GaAs doped to 10^18.5 cm⁻³ with magnesium and grown at 700 °C with the anion chemical potential a fraction 0.5 of the way from the anion-poor to the anion-rich limit by VASP (PBEsol with hybrid band edges) -> log10 of the holes per cm³ 18.49, acceptor level 0.0203 eV, log10 of the compensating charge per cm³ 16.49, log10 of the solubility per cm³ 18.31, supersaturation 0.0708 eV